Calculated properties

At the PBEsol on rescaled r2SCAN geometries level, an additional O atom in a-Ta$_{39}$Al$_{14}$N$_{47}$ (mean over cells, without zero-point energy) (remark: not checked against measurements; a most stable site has a host atom moved to another place, and a lower one may have been missed; the glass itself settled at a site, which makes this unsure; a learned potential made the glass) shows a solution energy per atom at the most stable site relative to triplet O$_{2}$ gas of -4.47 eV.

At the PBEsol on rescaled r2SCAN geometries level, an additional O atom in a-Ni$_{50}$Ta$_{50}$ (mean over cells, without zero-point energy) (remark: not checked against measurements; the glass itself settled at a site, which makes this unsure; a most stable site has a host atom moved to another place, and a lower one may have been missed; a learned potential made the glass) shows a solution energy per atom at the most stable site relative to triplet O$_{2}$ gas of -3.91 eV.

According to PBEsol on rescaled r2SCAN geometries, an extra N atom in amorphous W64B20N16 (in one cell, at the most stable site, with nearby atoms W 2.07, W 2.08, W 2.13, W 2.25, W 2.32 Å away, without zero-point energy) (remark: not checked against measurements; a cell of the glass isn't fully settled; a most stable site has a host atom moved to another place, and a lower one may have been missed; a learned potential made the glass) has a dissolution energy per atom from gaseous N$_{2}$ at the most stable site of -1.33 eV.

At the DFT-r2SCAN level, an additional F atom in a-Cu$_{50}$Ta$_{50}$ (mean over cells, without zero-point energy) (remark: not checked against measurements; a learned potential made the glass) shows a dissolution energy per atom from gaseous F$_{2}$ at the most stable site of -2.58 eV.

At the RPBE on rescaled r2SCAN geometries level, an additional H atom in a-Ti$_{42}$C$_{17}$N$_{41}$ (mean over cells, without zero-point energy) (remark: not checked against measurements; a learned potential made the glass) shows a dissolution energy per atom from gaseous H$_{2}$ at the most stable site of -0.32 eV.

At the RPBE on rescaled r2SCAN geometries level, an extra Br atom in amorphous Ru50Ta50 (mean over cells, without zero-point energy) (remark: not checked against measurements; a site's energy may be too low, if the glass itself settled; a most stable site has a host atom moved to another place, and a lower one may have been missed; a learned potential made the glass) shows a dissolution energy per atom from gaseous Br$_{2}$ at the most stable site of 1.94 eV.

At the DFT-r2SCAN level, an additional H atom in a-Ta$_{50}$Si$_{20}$N$_{30}$ (in one cell, at the most stable site, with nearby atoms Ta 1.88, Ta 1.91, Ta 1.95 Å away, without zero-point energy) (remark: not checked against measurements; a learned potential made the glass) shows a dissolution energy per atom from gaseous H$_{2}$ at the most stable site of -0.26 eV.

At the DFT-r2SCAN level, an additional Cl atom in a-Ta$_{75}$Si$_{25}$ (in one cell, at the most stable site, with nearby atoms Ta 2.35, Ta 2.38, Ta 2.38, Ta 2.40, Ta 2.47, Ta 2.48 Å away, without zero-point energy) (remark: not checked against measurements; the glass itself settled at a site, which makes this unsure; a most stable site has a host atom moved to another place, and a lower one may have been missed; a learned potential made the glass) shows a dissolution energy per atom from gaseous Cl$_{2}$ at the most stable site of 0.50 eV.